Calculated properties

Within DFT (r2SCAN), La2In3Ge3 in Pmmm is found to have an incompressibility of 63 GPa.
Within hybrid DFT (HSE06), Mg3CdTe4 in P-43m (temperature: 300) is found to have a maximum directional lattice thermal conductivity κ_lat at T = 300 K (BTE with HSE06 force constants) of 7.74 W m-1 K-1, an orientation-averaged phonon thermal conductivity at 300 K excluding phonon-isotope scattering (BTE with the HSE06 hybrid functional) of 7.96 W m-1 K-1, a τ_4ph⁻¹/τ_tot⁻¹ for heat-carrying phonons at T = 300 K (HSE06, Boltzmann equation) of 17.3 %, a mean free path above which phonons carry half of the heat at 300 K (Boltzmann transport, HSE06) of 160.9 nm, an a-axis lattice thermal conductivity at 300 K (BTE, HSE06) of 7.74 W m-1 K-1 and a lattice contribution to the thermal conductivity along b at 300 K (Boltzmann transport, HSE06 hybrid functional) of 7.74 W m-1 K-1.
Zn3Te2Se in Cc was studied in r²SCAN+rVV10, where its BTE-calculated LTC along the a axis at 300 K using r2SCAN equals 11.12 W m-1 K-1, its lattice thermal conductivity along the b axis at 300 K (BTE, r2SCAN) equals 10.03 W m-1 K-1, its κ_ph ∥ c (300 K, BTE, r2SCAN) equals 11.31 W m-1 K-1, its Λ at κ_cum/κ_L = 0.5 (r2SCAN phonon BTE, 300 K) equals 147.2 nm, its directionally averaged lattice thermal conductivity κ_l at 300 K for a monoisotopic composition (Peierls–Boltzmann equation, r2SCAN) equals 11.08 W m-1 K-1 and its relative weight of four-phonon processes in the scattering of heat-conducting phonons at 300 K (r2SCAN Boltzmann transport) equals 15.0 %.
Within DFT (r2SCAN), Hf2CuGa3 in Cm is found to have an a* − b* of 3.7.
Within DFT (r2SCAN), Fe5Rh4Ge in C2/m is found to have an E_f of -0.26 eV per atom.
magnesium tetraboride in Pnma was studied in r²SCAN+rVV10, where its theoretical density equals 2.54 g/cc, its formation energy with respect to competing phases equals -1 meV per atom and its cohesion energy equals 5.56 eV per atom. In experiments on MgB4 (Pnma), the density is 2.495 g/cm³ (pycnometry).
In2SnSe in I-42d was studied in hybrid DFT (HSE06), where its calculated minimum direct band gap equals 0.13 eV.
Within r²SCAN+rVV10, the (101) surface plane of Ba4Sn2Bi5 in P2/m (remark: perhaps lowered by a distortion) is found to have a surface energy per unit area of 0.50 J m⁻².
Within Boltzmann equation in r²SCAN+rVV10, Cs2SnTe5 in I4/mcm is found to have a wave-like tunneling fraction of the lattice thermal conductivity at 300 K from r2SCAN with van der Waals corrections of 18.68 %, a max-to-min anisotropy ratio of the phonon thermal conductivity at 300 K from r²SCAN BTE calculations of 1.92, a smallest eigenvalue of the κ_L tensor at 300 K (r2SCAN-BTE) of 0.45 W m-1 K-1, a mean relative phonon linewidth at 300 K (dispersion-corrected r2SCAN) of 2.9 % and an average κ_L at 300 K (BTE, r2SCAN) of 0.59 W m-1 K-1.
Within isotropic Eliashberg theory in r²SCAN, LaRhPdGe2 in P4/nmm is found to have an isotropic Eliashberg T_c of 3.8 K.
YZrN2 in R-3m was studied in DFT (r2SCAN), where its line resistivity at 8 nm linewidth and 300 K (square cross-section, r2SCAN with any spin-orbit coupling correction) equals 28.5 μΩ·cm, its r2SCAN Drude scattering time τ of electrons at 300 K, including any SOC correction equals 9.4 fs, its phonon-limited resistivity at 77 K from the Ziman formula (r2SCAN, including any spin-orbit correction) equals 0.82 μΩ·cm, its r2SCAN plasma energy including any spin-orbit correction equals 6.16 eV, its r2SCAN phonon-limited temperature coefficient of resistivity α at 300 K with any correction for spin-orbit coupling equals 0.468 % per K and its ρ_max/ρ_min over directions (r2SCAN, SOC-corrected where applicable) equals 1.12.
Within DFT (r2SCAN), Cu5Ge in P-62m (spin-orbit: if heavy) is found to have a line resistivity at 8 nm linewidth and 300 K (square cross-section, r2SCAN with any spin-orbit coupling correction) of 11.4 μΩ·cm.